Simulation summary

We ran ωB97M-V/SMD//B3LYP-D4 on the aqueous-phase TS2 for H3O⁺ acid hydrolysis of the In-P bond in the InP model cluster In(OH)2(H2O)-PH2 (4 further explicit waters, etchant at 1 mol/L, hydrolysis; at this point: In-P breaks) and found that its In-P Wiberg bond order (bond to the leaving group) is 0.12, its central In atomic charge (IAO) is 1.58 e and its IAO charge q(P) of the leaving atom is 0.08 e.
When the initial intermediate of In-P bond oxidation by H2O2 in the InP cluster In(OH)2(H2O)-PH2 in water (1 further explicit water, etchant at 1 mol/L, multistep oxidation; at this point: with the bond whole and no new group other than water on the metal after the oxidant has split) is calculated with ωB97M-V/SMD//B3LYP-D4, the In-P Wiberg bond order (bond to the leaving group) is 0.72, the central In atomic charge (IAO) is 1.41 e and the IAO charge q(P) of the leaving atom is 0.89 e.
We ran ωB97M-V/SMD//B3LYP-D4 on the 2nd intermediate of In-P scission in InP wet etching (etchant HF, water solvent, cluster model In(OH)2(H2O)-PH2) (4 further explicit waters, etchant at 1 mol/L, a path on which the metal first binds the new group; at this point: with the bond whole and a new group other than water on the metal) and found that its In-P Wiberg bond order (bond to the leaving group) is 0.42, its central In atomic charge (IAO) is 1.48 e, its IAO charge q(P) of the leaving atom is 0.19 e and its In-F WBO (newly formed bond) is 0.37.